DFT results

monoclinic Sc2Pd3Zn4 (space group C2/m); r2SCAN; unscreened plasma energy of free electrons: 4.36 eV; least unscreened plasma energy over polarisations: 3.52 eV; lowest plasmon: 12.84 eV; plasmonic quality −ε1/ε2 at 633 nm: 0.22; sunlight absorbed by an opaque piece: 41 %; daylight through a 10 nm film: 28 %
LiScPdIn (space group F-43m); r2SCAN; unscreened plasma energy of free electrons: 4.09 eV; lowest plasmon: 1.09 eV; width of clear window above plasmon: 0.00 eV; sunlight absorbed by an opaque piece: 53 %; daylight through a 10 nm film: 31 %; mean interband ε2 from 800 to 2500 nm: 4.1
hexagonal CaVB4 (space group P6/mmm); r2SCAN; interband ε2 (3 eV): 11; interband ε2 (5 eV): 7.5
orthorhombic BaIn3Sn (space group Imm2); r2SCAN; mean Bader charge (Ba): 1.31 e; mean Bader charge (In): -0.23 e; mean Bader charge (Sn): -0.61 e
tetragonal EuPt2Si2 (space group I4/mmm); r2SCAN (remark: elastically unstable); elastic constant (C11): 196 GPa; elastic constant (C12): 64.8 GPa; elastic constant (C13): 101 GPa; elastic constant (C33): 215 GPa; elastic constant (C44): 76.7 GPa; elastic constant (C66): -5.8 GPa
tetragonal YMg9Cu2 (space group I41/amd); r2SCAN; resistivity times mean free path along worst axis: 29.7 ×10⁻¹⁶ Ω m²
rhombohedral TaV2W2 (space group R-3m); r2SCAN; reflectance (450 nm): 54 %; reflectance (550 nm): 58 %; reflectance (633 nm): 59 %; reflectance (650 nm): 59 %
orthorhombic WNi3Pd2 (space group Cmmm); r2SCAN; interband ε2 (3 eV): 21; interband ε2 (5 eV): 7.0